Crystal  Space group  System  Theory  Remark  Result
β-Si3N4(0001) with 6.0 NH2/nm² and 6.0 NH/nm²  -  band of the Si-N stretch of NH2 bonded to Hf and Si (mixed with the motion of the slab's own bonds; 5 modes per cell) at the reacting site before the step N-HfCl3* + NH3 → N-HfCl2(NH2)* + HCl (earlier: HfCl4 binds at N-H and loses Cl as HCl), cell area 1.5 nm²  PBEsol  such values missed their lab check in r2SCAN+rVV10  intensity-weighted centroid of the harmonic frequencies 784 1/cm
α-cristobalite SiO2(101) with 4.9 single silanols per nm²  -  band of the Hf-O stretch of O bonded to Ge and Hf (mixed with the skeletal bend at Ge bonded to four O; one mode per cell) at the reacting site after the step Ge-O-H* + Hf(NMe2)4 → Ge-O-Hf(NMe2)3* + HNMe2 (earlier: GeCl4 binds at O-H and loses Cl as HCl, then H2O replaces the grafted group's Cl with OH, releasing HCl (three times)), 1.6 nm² cell  rev-vdW-DF2  such values missed their lab check in r2SCAN+rVV10; the product may have lower forms; less sure, as it couples to atoms that were held  harm. freq. 469 1/cm
Si0.5Ge0.5(100), with OH on each dimer's Si and H on its Ge, on alternate sides of the row  -  band of the umbrella of CH3 bonded to Si (3 modes per cell) at the reacting site after the step O-H* + SiMe3(NMe2) → O-SiMe3* + HNMe2, 1.2 nm² cell  r2SCAN+rVV10  one random arrangement of the alloy; the product may have lower forms  intensity-weighted centroid of the harmonic frequencies 1260 1/cm; harmonic freq. (deuterated, H → D) 1002 1/cm
pristine Ru(0001) slab  -  band of the C-H stretch of CH3 bonded to N (the lower in wavenumber of 2 such; 2 modes per cell) at the reacting site before the step SiMe3* → SiMe2* + Me* (earlier: SiMe3(NMe2) dissociates at its bond to NMe2), cell area 1.0 nm²  r2SCAN+rVV10  such values missed their lab check in r2SCAN+rVV10  intensity-weighted centroid of the harmonic frequencies 2815 1/cm; Morse-estimated fundamental ν_01 2669 1/cm; harmonic freq. (deuterated, H → D) 2043 1/cm
bare Ge(001) slab with the (2×1) reconstruction  -  band of the umbrella of GeH3 bonded to Ge (one mode per cell) at the reacting site after the step GeH4(g) → GeH3* + H* (at the two atoms of one dimer (bare Ge and bare Ge)), cell area 2.6 nm²  PBEsol  the product may have lower forms  harm. freq. 733 1/cm
AlN (aluminum nitride)  -  H interstitial complexed with substitutional C on the N site, charge +4, C1 symmetry, local vibrational mode: the highest of 4, mainly a stretch of C-H  RPBE at r2SCAN's lattice  the structure may be metastable in r2SCAN  harm. freq. 3115 1/cm
rhombohedral lanthanum aluminate  R-3c  H interstitial complexed with substitutional Mg on the Al site, charge -2, C1 symmetry, local vibrational mode: the highest of 3  r2SCAN  may depend on the cell's size and k-points  harm. freq. 1846 1/cm; ω_harm (defect H → D) 1312 1/cm
GaN (gallium nitride)  -  Be interstitial complexed with substitutional Mn on the Ga site, charge +1, Cs symmetry, local vibrational mode: the 7th highest of 7, in a phonon gap  r2SCAN  its lab check passed, but had no case like this  harm. freq. 453 1/cm; mode wavenumber in the harmonic approximation (one N 1.73 Å from the defect's Be labelled as ¹⁵N rather than ¹⁴N) 446 1/cm
ferroelectric orthorhombic hafnium oxide  -  H interstitial complexed with the H interstitial, charge -2, C1 symmetry, local vibrational mode: the 2nd highest of 6  PBEsol at r2SCAN's lattice  -  harmonic mode frequency ω (96-site supercell, Brillouin zone sampled at one point) 1556 1/cm
amorphous InGaZnO4 surface carrying 6.9 × 10¹⁴ OH/cm²  -  band of the symmetric Si-Cl stretch of Cl bonded to Si (mixed with the skeletal bend at Si bonded to two Cl, O and Si; the 3rd highest in wavenumber of 3 such; one mode per cell) at the reacting site before the step O-Si(SiCl3)Cl2* + H2O → O-Si(SiCl3)Cl(OH)* + HCl (earlier: Si2Cl6 binds at O-H and loses Cl as HCl; SiCl3 = trichlorosilyl), cell area 1.2 nm²  PBEsol  such values missed their lab check in r2SCAN+rVV10; one small patch, and a learned potential made the glass  harm. freq. 343 1/cm
pristine W(110) slab  -  gain peak (mostly the bend of NH bonded to C and two W; the lower in wavenumber of 2 such) in the infrared difference spectrum (after less before, reacting groups only, field normal to the surface, 20 cm-1 line width) of the step aniline → NHPh* + H* (aniline dissociates at a bond to H), cell area 1.1 nm²  r2SCAN+rVV10  such values missed their lab check in r2SCAN+rVV10; the product may have lower forms  harm. freq. 1201 1/cm
clean Si(001)-2×1  -  band of the scissor of SiH2 bonded to Cl and Ge (one mode per cell) at the reacting site after the step SiH3Cl(g) → SiH2Cl* + H* (at neighbouring atoms of two dimers in one row (bare Si and bare Ge)), 2.4 nm² cell  PBEsol  the product may have lower forms  harm. freq. 880 1/cm